First-principles data

3C-SiC [F-43m], Li on Si's site, charge -1, 2 unpaired electrons by GGA-PBEsol (remark: rough, as its electronic state depends on the k-points; sensitive to a small gap between the defect's levels) => bond-stretching force constant k between Li and its nearest C neighbor 4.0 eV/Å², k_stretch(Li–C) for the 2nd closest C atom to Li 3.4 eV/Å², Li–C stretching force constant for the 3rd to 4th nearest C atoms 2.3 eV/Å²